DFT results

DFT (r2SCAN) run on Sr2LaTaO6 [P21/c] finished: rigidity modulus = 59 GPa, modulus of elasticity = 155 GPa
DFT (r2SCAN) run on Ni2GaSi [Fm-3m] finished: rigidity modulus = 40.5 GPa, modulus of elasticity = 113 GPa
r²SCAN+rVV10 run on BeZnAsI [#33] finished: rigidity modulus = 25 GPa, modulus of elasticity = 62 GPa
DFT (r2SCAN) run on Cs2Na2PbSi11As10P2 [#6] finished: rigidity modulus = 18 GPa, modulus of elasticity = 44 GPa
r²SCAN+rVV10 run on NbGa2Al [#119] finished: rigidity modulus = 109 GPa, modulus of elasticity = 260 GPa
DFT (r2SCAN) run on HfGa2Al [#123] finished: rigidity modulus = 39.4 GPa, modulus of elasticity = 105 GPa
r²SCAN+U run on orthorhombic perovskite SmNiO3 finished: rigidity modulus = 82 GPa, modulus of elasticity = 213 GPa
DFT (r2SCAN) run on YCu2Al3 [#191] finished: rigidity modulus = 78 GPa, modulus of elasticity = 188 GPa
DFT-PBEsol run on Ni2RhSi6 [#71] finished: rigidity modulus = 63 GPa, modulus of elasticity = 168 GPa
DFT (r2SCAN) run on CsRuIr2As3 [#12] finished: rigidity modulus = 24 GPa, modulus of elasticity = 59 GPa
DFT (r2SCAN) run on Mn3FeCo4Sb2 [I4/mmm] finished: rigidity modulus = 55 GPa, modulus of elasticity = 143 GPa
r²SCAN+rVV10 run on GeSbTe2I [#150] finished: rigidity modulus = 7 GPa, modulus of elasticity = 19 GPa